Within SevenNet-0 (machine-learned potential), Cr substituting for V in VPt9Pd2 [P4/mmm] (1 in 4) is found to have a ΔE_sub of 0.72 eV.